First-principles data

An ordered monolayer of the silanetriol C2H8O3Si (O-H* + R-Si(OH)3 → O-Si(OH)2R* + H2O, R = ethyl) on β-Si3N4(0001) terminated with 6.0 OH nm⁻² and 6.0 NH nm⁻² was studied in r²SCAN+rVV10 on rev-vdW-DF2 geometries (remark: not checked against measurements; the silanes aren't cross-linked; a small difference, which magnifies errors), where its differential reaction energy per molecule from 2.00 to 4.00 molecules/nm² (negative = favorable) equals -0.6 eV.
Within RPBE//r²SCAN+rVV10, an inhibitor layer of 1,2,4-triazole (bound by triazole → C2H3N3*) on bare Ru(0001) (1.57 nm² cell) (remark: r2SCAN+rVV10 missed its lab check on layers' densities and losses) is found to have an incremental reaction energy per molecule from 0 to 0.6 molecules per nm² of -1.77 eV, an incremental reaction energy per molecule from 0.6 to 1.3 molecules per nm² of -1.52 eV, an incremental reaction energy per molecule from 1.3 to 1.9 molecules per nm² of -1.28 eV, an incremental reaction energy per molecule from 1.9 to 2.5 molecules per nm² of -1.25 eV, an incremental reaction energy per molecule from 2.5 to 3.2 molecules per nm² of -1.32 eV and an incremental reaction energy per molecule from 3.2 to 3.8 molecules per nm² of -0.84 eV.